Calculated properties

Compound & Symmetry & System & Method & Median phonon group velocity (heat-carrying modes, minimum-κ direction) [km/s] & τ$_{median}$ of heat carriers along the axis of smallest κ [ps] \\
\hline
NbS2F2 & P-1 & at 600 K & r2SCAN+rVV10 & 1.6 & 21 \\